{"formula": "C54 titanium digermanide", "case": "(1 0 0)-oriented surface, 5.1 Å thin film", "xc": "PW91", "E_vac − EF [eV]": 4.65}
{"formula": "FeB-type hafnium monosilicide", "case": "(1 0 0)-oriented surface, 10.2 Å thin film", "xc": "rev-vdW-DF2", "E_vac − EF [eV]": 3.15}
{"formula": "TaTiN2", "sg": "P-3m1, #164", "case": "(10-10)-oriented surface, 10.2 Å thin film", "xc": "PBEsol", "E_vac − EF [eV]": 4.16}
{"formula": "Ta2ZrC3", "sg": "P-3m1, #164", "case": "(10-10)-oriented surface, 11.0 Å thin film", "xc": "r2SCAN+SOC", "E_vac − EF [eV]": 4.49}
{"formula": "NiFeB2", "case": "slab model of the (010) surface, ca. 7 Å thick, in the ordered crystal's own setting", "xc": "PBE", "E_vac − EF [eV]": 4.47}
{"formula": "LuYN2", "sg": "P4/mmm, #123", "case": "(1 1 0)-oriented surface, 9.5 Å thin film", "xc": "PBE", "E_vac − EF [eV]": 2.74}
{"formula": "SnNbS4", "sg": "P2/m, #10", "case": "two-dimensional (2D) nanosheet, 1 ML", "xc": "PBE", "E_vac − EF [eV]": 5.79}
{"formula": "NiPt2Te3", "sg": "C2/m, #12", "case": "(0 0 1)-oriented surface, 7.6 Å thin film", "xc": "PBEsol", "E_vac − EF [eV]": 4.71}
{"formula": "SnPb3", "case": "slab model of the (0001) surface, about 11 Å thick, with germanium in place of the outermost lead", "xc": "r2SCAN", "E_vac − EF [eV]": 4.57}
{"formula": "WSiC2", "sg": "P3m1", "case": "(11-20) surface, 9.3 Å film", "xc": "r2SCAN", "E_vac − EF [eV]": 4.57}
{"formula": "NiGe (nickel germanide)", "case": "slab model of the (100) surface, about 8 Å thick, with silicon in place of the outermost germanium", "xc": "optB86b-vdW", "E_vac − EF [eV]": 4.92}
{"formula": "CoGe (cobalt monogermanide)", "case": "slab model of the (100) surface, about 11 Å thick, with nickel in place of the outermost cobalt", "xc": "PBEsol", "E_vac − EF [eV]": 4.75}
{"formula": "Ta (tantalum)", "sg": "Pm-3n, #223", "case": "(0 0 1)-oriented surface, 8.5 Å thin film", "xc": "PBE+rVV10L", "E_vac − EF [eV]": 3.83, "experiment": "Ta (Im-3m): work function = 4.15 eV (single crystal, (001) face)"}
{"formula": "FeB-type TiSi", "sg": "Pnma", "case": "(100) surface, 13.1 Å film", "xc": "LDA", "E_vac − EF [eV]": 3.24}
{"formula": "ε-iron monosilicide", "case": "(0 0 1)-oriented surface, 11.0 Å thin film", "xc": "PBE", "remark": "doubtful", "E_vac − EF [eV]": 4.62}
{"formula": "NiCoB", "sg": "Ima2, #46", "case": "(0 1 0)-oriented surface, 4.9 Å thin film", "xc": "PBEsol", "E_vac − EF [eV]": 4.42}
{"formula": "L11 CuNi", "case": "(10-10)-oriented surface, 5.6 Å thin film", "xc": "LDA", "E_vac − EF [eV]": 5.17}
{"formula": "Ba2N (dibarium nitride)", "sg": "R-3m, #166", "case": "(11-20)-oriented surface, 10.1 Å thin film", "xc": "PBE", "E_vac − EF [eV]": 2.14}
{"formula": "ZnRu2Ge", "sg": "P4/mmm, #123", "case": "(1 1 0)-oriented surface, 6.3 Å thin film", "xc": "vdW-DF-cx", "E_vac − EF [eV]": 4.85}
{"formula": "MoAs (molybdenum monoarsenide)", "sg": "P6_3/mmc, #194", "case": "(11-20)-oriented surface, 6.6 Å thin film", "xc": "PBEsol", "E_vac − EF [eV]": 4.75}
{"formula": "1T-titanium diselenide", "case": "two-dimensional (2D) nanosheet, 2L", "xc": "LDA", "E_vac − EF [eV]": 5.51}
{"formula": "InTaS2", "sg": "P-6m2, #187", "case": "(11-20)-oriented surface, 6.6 Å thin film", "xc": "PBEsol", "E_vac − EF [eV]": 4.32}
{"formula": "MoW2Si6", "sg": "C222, #21", "case": "(0 0 1)-oriented surface, 13.3 Å thin film", "xc": "PBE", "E_vac − EF [eV]": 4.27}
{"formula": "NiFe4", "case": "slab model of the (100) surface, approximately 12 Å thick, {211} in cubic notation", "xc": "PBEsol", "E_vac − EF [eV]": 4.25}
{"formula": "TaWSi4", "sg": "Cmmm", "case": "(010) surface, 15.9 Å film", "xc": "PW91", "E_vac − EF [eV]": 4.27}
{"formula": "ordered Sn0.5Ge0.5Sb2Se4", "case": "Si atom occupying a Sb lattice site (Si_Sb) (site 3 of 4) in a sheet, 12.5% Si substitution", "xc": "PBE", "remark": "doubtful", "E_vac − EF [eV]": 5.19}
{"formula": "MoNb", "sg": "Cmmm, #65", "case": "(1 0 0)-oriented surface, 8.1 Å thin film", "xc": "WC", "E_vac − EF [eV]": 3.81}
{"formula": "PdIr", "sg": "R-3m, #166", "case": "(11-20)-oriented surface, 5.4 Å thin film", "xc": "PBE", "E_vac − EF [eV]": 4.98}
{"formula": "Ni3Fe2", "sg": "C2/m, #12", "case": "(1 0 0)-oriented surface, 10.8 Å thin film", "xc": "PBEsol", "E_vac − EF [eV]": 4.24}
{"formula": "Sn2SeTe", "sg": "R-3m", "case": "(11-20) surface, 10.8 Å film", "xc": "PBEsol", "remark": "doubtful", "E_vac − EF [eV]": 4.36}
{"formula": "Ge2BiSb3Te8", "sg": "Pm", "case": "sheet, 2 layers", "xc": "rev-vdW-DF2", "remark": "doubtful", "E_vac − EF [eV]": 4.42}
{"formula": "SrFe2As2 (Sr-122)", "sg": "I4/mmm, #139", "case": "(1 0 0)-oriented surface, 6.0 Å thin film", "xc": "PBE", "E_vac − EF [eV]": 3.65}